Q: What does PBE0-D3(BJ)//ωB97X-D3(BJ) give for gaseous AsClBr (name: bromochloroarsenic) (remark: not checked against measurements)?
A: The vertical ionization potential is 8.64 eV, the adiabatic ionisation potential (AIP) is 8.54 eV and the electron affinity (vertical) is 1.53 eV.

Q: What does transition-state theory on r2SCAN+rVV10 give for HfCl4 adsorbed on a full inhibitor layer of butylamine (bound by BuNH2 + OH* → C4H10N* + H2O; 4.2 per nm²), less one molecule per cell, on non-crystalline HfO2 with 6.7 surface OH groups per square nanometer (1.19 nm² slab cell, gas phase at 10 Pa) (remark: not checked against measurements; one patch of a glass that a learned potential made; with estimated vibrations)?
A: The log10 θ_mol,eq (fractional, non-reactive) at 250 °C is 0.0.

Task: estimate the ωB97M-V//r2SCAN+rVV10 result for the reaction aniline → NHPh* + H* (by N-H scission, opening one of the surface's Si-N bonds) on β-Si3N4(0001) with Si-H and NH surface densities of 6.0 and 6.0 nm⁻² (1.50 nm² supercell) (remark: r2SCAN+rVV10 missed its lab check on barriers).
Answer: energy barrier with respect to the adsorbed state 2.13 eV and ETS relative to the separated reactants 1.43 eV

Task: estimate the CCSD(T)-corrected RPA+rSE//r2SCAN+rVV10 result for HCl adsorbed on α-cristobalite SiO2(101) with 2.4 –OSi(CH3)3 and 2.4 –OH per nm² (intact molecule, surface coverage 0.61 nm^-2) (remark: not checked against measurements; distant slab atoms move, so it may depend on the cell's size; one of several forms of this termination).
Answer: Ead (negative values indicate attraction to the surface) -0.39 eV

Q: What does HSE06 on r2SCAN geometries give for an O atom (bonded to 1 Ga and 3 Zn; 2.89 Å from the defect) at an O vacancy holding one H (charge -1; as H on metal; the missing O was bonded to 4 Zn; nearest metals Zn at 1.7 Å, Zn at 2.1 Å, Zn at 2.2 Å, Zn at 2.7 Å and Ga at 3.1 Å) in amorphous Ga-Zn oxide (Ga:Zn = 1:5) (remark: such values missed their lab check; a learned potential made the glass; it may ionize in a larger cell; metals trap two of the electrons, and in HSE06 such forms are almost never as stable as charge +1; the sign means little, as η is near 1)?
A: The nuclear quadrupole coupling constant C_Q of ¹⁷O is 2.63 MHz.

Q: What does rev-vdW-DF2 give for the band of the antisymmetric C-H stretch of CH3 bonded to C (2 modes per cell) at the reacting site after the step EtSH → SEt* + H* (EtSH dissociates at a bond to H) on bare Ru(0001) surface (cell area 1.0 nm²) (remark: such values missed their lab check in r2SCAN+rVV10; the product may have lower forms)?
A: The mean harmonic wavenumber weighted by IR intensity is 3005 cm^-1.

Q: What does HSE06 hybrid DFT give for the Vac_O–Vac_O center in InGaZnO4 (space group P2/m) (cation-ordered structure, O site coordinated by 1 Ga + 3 In (mean distance 2.15 Å) and O site coordinated by 1 Ga + 3 In (mean distance 2.15 Å), total magnetic moment 1 μB for q = +3 and 0 μB for q = +2) (remark: one charge is never the lowest (negative U); such values missed their lab check)?
A: The emission bandwidth at 0 K for electron capture by a center of charge +3 is 0.37 eV.

Task: estimate the ωB97M-V//ωB97X-D3(BJ) result for gaseous NbMe (name: methylniobium).
Answer: 2S+1 (ground state) 5

Task: estimate the rev-vdW-DF2 result for the reaction SiBr3* → SiBr2* + Br* on Si-terminated TaSi2(10-12) (remark: not checked against measurements).
Answer: reaction energy with each species adsorbed separately -0.30 eV

Q: What does r2SCAN-D4/SMD//B3LYP-D4 give for the aqueous cleavage of the Si-O bond of Si(OSiH3)2(CH3)-OSiH3 (a cluster model of a low-k organosilicate) by water (helped by H2PO4⁻) (3 additional explicit H₂O, etchant at 1 mol L⁻¹, associative reaction path) (remark: this method missed its lab check; the change with temperature is unreliable)?
A: The log10 of the Eyring rate constant per bond (s⁻¹) at 80 °C and 1 M etchant is -1.2 and the log10 of the Eyring rate constant per bond (s⁻¹) at 160 °C and 1 M etchant is -0.5.

Q: What does RPBE//rev-vdW-DF2 give for Sc–ligand bond breaking in Sc(CH3C(CH2)CH3)Cl2* to produce ScCl2* + CH3C(CH2)CH3* on the Al/Sc-terminated Al3Sc(111) slab (remark: only an estimate, as no saddle converged)?
A: The barrier height from the adsorbed reactant to the transition state is 0.47 eV.

Q: What does rev-vdW-DF2 give for the reaction Ni(CH2CHCH2)* → Ni(CH2CHCH)* + H* on Al/Ni-terminated NiAl(110) (remark: this method puts whole depositions too far uphill)?
A: The reaction energy with each species adsorbed separately is 0.55 eV.

Q: What does HSE06 + one-dimensional multiphonon theory give for the Vac_O–Vac_O center in ZnO (total spin moment of 0 μB in the +2 charge state and 1 μB in the +1 charge state) (remark: one charge is never the lowest (negative U); such values missed their lab check badly, and real capture can be far faster)?
A: The direct multiphonon hole capture cross-section at 300 K, charge state +1 is 8.6e-22 cm², the direct multiphonon hole capture cross-section at 150 K, charge state +1 is 8.5e-24 cm², the direct multiphonon hole capture cross-section at 450 K, charge state +1 is 9.9e-21 cm², the Cp (300 K, direct multiphonon capture, defect charge q = +1 before capture) is 7.7e-15 cm³/s and the activation energy of the hole capture cross section near 300 K for charge state +1 is 0.17 eV.

Q: What does r2SCAN+rVV10 give for SiHMe3 adsorbed on bare α-Al2O3(0001) (coverage 0.73 per nm², intact) (remark: at best metastable, as a reacted form is lower in r2SCAN+rVV10)?
A: The energy cost of deforming the surface to its adsorbed geometry is 0.19 eV, the molecular deformation energy on adsorption is 0.10 eV, the interaction energy of the deformed adsorbate and surface is -1.27 eV and the adsorption energy contribution from nonlocal vdW correlation is -0.30 eV.

Q: What does scalar-relativistic r2SCAN give for the krypton–osmium neutral-atom pair in isolation (lowest electronic state found, positive when Os carries the partial positive charge)?
A: The dipole moment at a separation of 0.8 Å is -1.34 D, the dipole moment at a separation of 0.9 Å is -0.44 D, the dipole moment at a separation of 1 Å is -0.91 D, the dipole moment at a separation of 1.1 Å is -0.71 D, the dipole moment at a separation of 1.2 Å is -0.29 D and the dipole moment at a separation of 1.3 Å is -0.14 D.

Q: What does r2SCAN+rVV10 give for a single Rh adatom on bare Ti-terminated TiN(111) (remark: this method missed its lab check on metal adatoms; the slab's magnetism may be an artefact)?
A: The atomic adsorption energy with respect to the isolated atom (negative means binding) is -6.167 eV.

Q: What does ωB97M-V//ωB97X-D3(BJ) give for the BrF⁺ + F dissociation pathway of isolated BrF2⁺ (remark: not checked against measurements)?
A: The dissociation energy (T = 0 K) is 2.36 eV.

Task: estimate the B3LYP-D4/C-PCM result for the first intermediate in the aqueous cleavage of the Si-N bond of Si(OH)3-NHSiH3 (a cluster model of silicon nitride) by HF2⁻ with NH4⁺ (3 further explicit waters, etchant at 1 mol/L, its parts already together, associative path; at this point: adduct).
Answer: Si–N distance to the leaving group 1.730 Å, new Si–F bond length 1.781 Å and ∠(new ligand–central atom–leaving group) 88 degrees

Q: What does HSE06 hybrid DFT give for an O vacancy (charge +1; the missing O was bonded to 3 Ga; nearest metals Ga at 1.8 Å, Ga at 2.2 Å, Ga at 2.2 Å, Ga at 2.7 Å and Ga at 3.4 Å) in amorphous oxide of In and Ga in the atomic ratio 1:5 (remark: not checked against measurements; a learned potential made the glass)?
A: The Eq − ½(E_(q−1) + E_(q+1)) (> 0: charge state q never stable) is 0.87 eV.

Task: estimate the ωB97M-V/SMD//B3LYP-D4 with no outer waters result for aqueous [YF4(H2O)3]⁻ (distorted capped trigonal prismatic, singlet).
Answer: HOMO level -11.405 eV, energy of the lowest unoccupied molecular orbital (which may be diffuse) 0.666 eV, ΔE_solv (continuum model) -357.9 kJ/mol and electric dipole moment μ (centre-of-mass origin) 10.27 D

Q: What does DFT (PBEsol) give for the Σ33(714) STGB with tilt axis [11-2] in face-centred cubic Rh (remark: the same calculation in r2SCAN missed its lab check)?
A: The GBE (grain boundary energy) is 1.743 J m⁻².

Q: What does ωB97M-V//ωB97X-D3(BJ) give for the vapor-phase ligand metathesis of GaF3 with Si2H6 giving GaHF2 and SiH3SiH2F (remark: not checked against measurements)?
A: The enthalpy change of the reaction at 298 K is -67.0 kJ/mol, the ΔG_rxn (100 °C, 1 bar) is -75.0 kJ/mol, the ΔG_rxn (200 °C, 1 bar) is -77.0 kJ/mol, the ΔG_rxn (300 °C, 1 bar) is -79.0 kJ/mol and the ΔG_rxn (400 °C, 1 bar) is -80.9 kJ/mol.

Task: estimate the ωB97M-V//ωB97X-D3(BJ) result for gaseous PtO⁻ (anion of: platinum monoxide).
Answer: 2S+1 (ground state) 2

Q: What does rev-vdW-DF2 give for solid Ir(cod)(C5H5) (molecular solid, space group: P21/c, formula units per primitive cell: 4, packing: hypothetical, from the Co analog)?
A: The density is 2.334 g/cm^3 and the length of the unique-axis lattice vector is 7.602 Å.

Task: estimate the DFT (PBEsol) result for Ti2Ga3 (space group P4/m) (r2SCAN-optimized geometry).
Answer: G/A (ballistic) across (001) 0.402 ×10¹⁵ S/m², G/A (ballistic) across (100) 0.504 ×10¹⁵ S/m², G/A (ballistic) across (110) 0.504 ×10¹⁵ S/m², G/A (ballistic) across (101) 0.454 ×10¹⁵ S/m² and G/A (ballistic) across (111) 0.468 ×10¹⁵ S/m²

Q: What does LAK on r2SCAN geometries give for a Ga atom (with a share of the trapped electrons; neighbours O at 1.92, 2.04 and 2.27 Å; nearest metal Ga at 2.49 Å; 4.92 Å from the defect) at interstitial H (charge -1; as a hydroxyl; nearest metals Ga at 2.3 Å, Ga at 2.5 Å, Ga at 2.6 Å, Ga at 2.9 Å and Ga at 3.2 Å) in Ga2O3 (amorphous) (remark: such values missed their lab check; a learned potential made the glass; metals trap two of the electrons, and in HSE06 such forms are almost never as stable as charge +1; includes a lasting rearrangement of the glass)?
A: The ⁷¹Ga NMR quadrupolar coupling parameter C_Q is -38.0 MHz and the electric field gradient asymmetry parameter is 0.42.

Task: estimate the harmonic transition-state theory on r2SCAN+rVV10//rev-vdW-DF2 result for the decomposition of surface-bound SiI3OH to surface-bound SiI3 and OH on silicon-terminated tetragonal MoSi2(112) (remark: the same calculation in rev-vdW-DF2 missed its lab check on barriers; only an estimate, as no saddle converged; further bonds break past the saddle).
Answer: log₁₀ of the forward rate constant kf (s⁻¹) at 200 °C 9.3, log₁₀ of the forward rate constant kf (s⁻¹) at 300 °C 10.0, log₁₀ of the forward rate constant kf (s⁻¹) at 400 °C 10.5, log10 of the reverse reaction rate per site in s⁻¹ at unit coverages and 300 °C -2.0 and common logarithm of the reaction probability per molecule striking the surface from the gas at 300 °C -0.8

Q: What does r2SCAN-D4//PBE0-D3(BJ) give for the gas-phase reaction SiH2Br2 → SiH2Br + Br?
A: The bond dissociation energy at 298 K (as an enthalpy) is 373.9 kJ/mol.

Q: What does HSE06 on r2SCAN+rVV10 geometries give for Si-doped m-Hf0.5Zr0.5O2 (P21/c), 6.25 cat% Si (unstressed, disorder represented by a single Hf15Zr15Si2O64 quasirandom cell) (remark: not checked against measurements)?
A: The ΔE relative to the polar Pca2_1 phase is -60.5 meV per formula unit.

Q: What does DFT (PBEsol) give for the band of the Mo-O stretch of O bonded to three Mg and Mo (mixed with the skeletal bend at Mg bonded to six O; one mode per cell) at the reacting site after the step O-H* + MoO2Cl2 → O-MoO2Cl* + HCl on hydroxylated MgO(111), with 13.1 bridging OH per nm² (0.9 nm² cell) (remark: not checked against measurements; the product may have lower forms; rough, from few k-points)?
A: The total in-plane IR intensity per cell (both components added) is 400 km/mol.

Q: What does rev-vdW-DF2 give for NH adsorbed on the W (110) facet (remark: this method missed its lab check)?
A: The reaction energy of formation from gaseous NH3 and gaseous H2 is -1.60 eV.

Task: estimate the rev-vdW-DF2 result for the reaction BHOC(CH3)(CHC(CH3)(O))* → BOC(CH3)(CHC(CH3)(O))* + H* on Mo(321).
Answer: B–H distance in the transition state, breaking bond 1.79 Å, magnitude of the TS imaginary frequency with the slab atoms held fixed 594 cm^-1, net charge on the adsorbate at the saddle point (Bader partitioning) -1.77 e and zero-point energy correction to the forward activation energy -0.10 eV